Compound & Symmetry & Case & Theory & Result & experiment \\
\hline
BaHBr$_2$ & P2/m & - & DFT-PBEsol & lattice constant a 5.361 Å; b 5.411 Å; cell length c 7.630 Å & - \\
InNaK$_2$I$_4$ & P2/m & bromine incorporated on the iodine sublattice (next to 1 In, 3 K and 2 Na), 6.25% Br-doped & DFT-HSE06 & lattice constant a 8.481 Å; b 4.914 Å; cell length c 8.558 Å; ⟨d⟩ from the doped site to its 6 NNs 3.361 Å; atomic volume change ΔΩ/Ω$_0$ -1.022 % & - \\
wurtzite zinc telluride & - & hafnium incorporated on the zinc sublattice, substitution level 1/18 & DFT-r2SCAN & lattice constant a 4.338 Å; cell length c 7.132 Å; ⟨d⟩ from the doped site to its 4 NNs 2.802 Å; atomic volume change ΔΩ/Ω$_0$ 1.613 % & - \\
Cu$_2$ScO$_4$ & C2/c & lutetium incorporated on the scandium sublattice, substitution level 1/4 & DFT-r2SCAN & lattice constant a 7.584 Å; b 9.395 Å; cell length c 5.429 Å; ⟨d⟩ from the doped site to its 8 NNs 2.319 Å; atomic volume change ΔΩ/Ω$_0$ 1.775 % & - \\
KMo6S8 & R-3 & - & DFT-r2SCAN & lattice constant a 9.335 Å; cell length c 11.70 Å & a = 9.24, c = 11.57 Å (rhombohedral, hexagonal axes) \\
Au$_2$Ti & I4/mmm & magnesium incorporated on the titanium sublattice, 11.1% Mg-doped & DFT-r2SCAN & lattice constant a 3.440 Å; cell length c 8.565 Å; ⟨d⟩ from the doped site to its 10 NNs 2.830 Å; atomic volume change ΔΩ/Ω$_0$ 0.123 % & - \\
chalcopyrite zinc silicon phosphide & - & germanium incorporated on the silicon sublattice, substitution level 1/8 & DFT-r2SCAN & lattice constant a 5.389 Å; cell length c 10.49 Å; ⟨d⟩ from the doped site to its 4 NNs 2.322 Å; atomic volume change ΔΩ/Ω$_0$ 0.631 % & - \\
La$_{10}$Ge$_3$As$_3$ & P-62m & lead incorporated on the germanium sublattice, substitution level 1/6 & DFT-r2SCAN & lattice constant a 9.128 Å; cell length c 6.665 Å; ⟨d⟩ from the doped site to its 9 NNs 3.398 Å; atomic volume change ΔΩ/Ω$_0$ 1.294 % & - \\
GeSb$_4$STe$_6$ & P-3m1 & - & r2SCAN+rVV10 & lattice constant a 4.215 Å; cell length c 23.75 Å & - \\
GaCd$_{11}$Be$_4$Se$_{16}$ & I-42m & - & DFT-r2SCAN & lattice constant a 11.75 Å; cell length c 11.79 Å & - \\
ditungsten boride & I4/mcm & manganese incorporated on the tungsten sublattice, 6.25% Mn-doped & DFT-PBEsol & lattice constant a 5.518 Å; cell length c 4.715 Å; ⟨d⟩ from the doped site to its 15 NNs 2.710 Å; atomic volume change ΔΩ/Ω$_0$ -1.409 % & - \\
MoTiHf$_2$N$_2$ & Amm2 & oxygen incorporated on the nitrogen sublattice (next to 4 Hf, 1 Mo and 1 Ti), substitution level 1/8 & DFT-r2SCAN & lattice constant a 3.151 Å; b 7.493 Å; cell length c 6.978 Å; ⟨d⟩ from the doped site to its 6 NNs 2.200 Å; atomic volume change ΔΩ/Ω$_0$ 0.089 % & - \\
Al$_2$Au$_2$Y & I4/mmm & - & DFT-r2SCAN & lattice constant a 4.120 Å; cell length c 11.57 Å; calculated density 9.077 g/cm^3; mean nearest-neighbor separation 2.696 Å; closest atom–atom distance 2.565 Å & - \\
Sc4Ir7Ge6 & Im-3m & Ag substituting for Ir (6-fold site), 14.3% Ag & DFT-r2SCAN & lattice constant a 8.235 Å; ⟨d⟩ from the doped site to its 6 NNs 2.659 Å; atomic volume change ΔΩ/Ω$_0$ 3.302 % & - \\
α-molybdic oxide & Pnma & germanium incorporated on the oxygen sublattice (site 1 of 3), 4.17% Ge-doped & r2SCAN+rVV10 & lattice constant a 13.76 Å; b 3.680 Å; cell length c 3.996 Å; average distance from the dopant site to its nearest neighbor 1.860 Å; atomic volume change ΔΩ/Ω$_0$ 2.279 % & - \\
Ge$_8$SSe$_6$Te & P1 & tin incorporated on the germanium sublattice (site 4 of 8), substitution level 1/24 & DFT-PBEsol & lattice constant a 3.947 Å; b 7.022 Å; cell length c 13.62 Å; ⟨d⟩ from the doped site to its 6 NNs 2.945 Å; atomic volume change ΔΩ/Ω$_0$ 0.936 % & - \\
Pt$_5$Se$_8$Te$_2$ & P3m1 & - & r2SCAN+D3(BJ) & lattice constant a 3.799 Å; cell length c 25.95 Å & - \\
L12 Ru$_3$Nb & - & arsenic incorporated on the ruthenium sublattice, substitution level 1/24 & DFT-PBEsol & lattice constant a 3.853 Å; ⟨d⟩ from the doped site to its 12 NNs 2.760 Å; atomic volume change ΔΩ/Ω$_0$ 0.138 % & - \\
BaLa3Ag4 & P4/mmm & In substituting for Ag, 1 in 16 & DFT-r2SCAN & lattice constant a 5.508 Å; cell length c 7.730 Å; ⟨d⟩ from the doped site to its 14 NNs 3.603 Å; atomic volume change ΔΩ/Ω$_0$ 0.829 % & - \\
BiTa$_5$ & P2/m & - & DFT-r2SCAN & lattice constant a 4.653 Å; b 3.547 Å; cell length c 7.193 Å; calculated density 16.30 g/cm^3; mean nearest-neighbor separation 2.861 Å; mean bond length at the Bi site for 14-fold coordination 3.122 Å & - \\
Sn$_2$Si$_3$Ge$_5$ & Cm & boron incorporated on the silicon sublattice (site 1 of 3), substitution level 1/9 & DFT-r2SCAN & lattice constant a 13.47 Å; b 4.002 Å; cell length c 9.900 Å; ⟨d⟩ from the doped site to its 4 NNs 2.140 Å; atomic volume change ΔΩ/Ω$_0$ -2.841 % & - \\
AlB2-type niobium diboride & - & barium incorporated on the niobium sublattice, substitution level 1/8 & DFT-r2SCAN & lattice constant a 3.122 Å; cell length c 3.541 Å; ⟨d⟩ from the doped site to its 12 NNs 2.640 Å; atomic volume change ΔΩ/Ω$_0$ 7.923 % & - \\
Mn2ZnGa & P4/mmm & Sn substituting for Ga, 1 in 8 & DFT-r2SCAN & lattice constant a 3.936 Å; cell length c 3.708 Å; ⟨d⟩ from the doped site to its 12 NNs 2.787 Å; atomic volume change ΔΩ/Ω$_0$ 5.027 % & - \\
alpha-PbO2-type manganese difluoride & - & - & DFT-r2SCAN & lattice constant a 4.940 Å; b 5.800 Å; cell length c 5.341 Å & - \\
NiFe$_2$Hf$_3$ & P4/mmm & cobalt incorporated on the nickel sublattice, substitution level 1/4 & DFT-r2SCAN & lattice constant a 3.117 Å; cell length c 9.494 Å; ⟨d⟩ from the doped site to its 8 NNs 2.726 Å; atomic volume change ΔΩ/Ω$_0$ -0.260 % & - \\
Ga$_6$Mg$_2$Ba & Immm & - & DFT-r2SCAN & lattice constant a 4.334 Å; b 7.638 Å; cell length c 11.97 Å & - \\
CoIrGe$_4$ & P4/mmm & platinum incorporated on the iridium sublattice, substitution level 1/4 & DFT-r2SCAN & lattice constant a 4.030 Å; cell length c 5.920 Å; ⟨d⟩ from the doped site to its 8 NNs 2.595 Å; atomic volume change ΔΩ/Ω$_0$ 0.576 % & - \\
AuKSe & Cmcm & mercury incorporated on the gold sublattice, substitution level 1/8 & DFT-r2SCAN & lattice constant a 6.492 Å; b 8.221 Å; cell length c 6.825 Å; ⟨d⟩ from the doped site to its 2 NNs 2.803 Å; atomic volume change ΔΩ/Ω$_0$ 1.120 % & - \\
TiHf$_2$Se$_6$ & P-31m & - & HSE06+D3 & lattice constant a 6.359 Å; cell length c 6.279 Å; calculated density 6.637 g/cm^3; mean nearest-neighbor separation 2.585 Å; average layer-to-layer distance 6.279 Å & - \\
GaIn$_3$TeS$_3$ & Pm & - & DFT-r2SCAN & lattice constant a 4.898 Å; b 4.003 Å; cell length c 10.68 Å; ∠(a, c) of the conventional cell 90.81 degrees & - \\
Sb2SSeTe & C2/m & - & r2SCAN+D3(BJ) & lattice constant a 19.78 Å; b 4.066 Å; cell length c 7.036 Å; calculated density 5.686 g/cm^3; mean nearest-neighbor separation 2.828 Å; ∠(a, c) of the conventional cell 95.68 degrees & - \\
Tl2GeS3 & P-1 & - & r2SCAN+rVV10 & lattice constant a 6.656 Å; b 6.698 Å; cell length c 8.388 Å & - \\